Simulation summary

| Formula | Symmetry | Case | Theory | Remark | Density of states within about 0.2 eV of the Fermi level [states/eV per atom] |
|---|---|---|---|---|---|
| NiIn2 (101) | No. 140 | 10.5 Å thick film | r2SCAN | doubtful | 0.578 |